Compound, Symmetry, Method, Adsorption energy of whole CH4 in the try's functional [eV]
(010)-oriented InI surface, "Cmcm, #63", r2SCAN+rVV10, -0.12
(110)-oriented pyrochlore Sm2Zr2O7 surface, -, r2SCAN, -0.39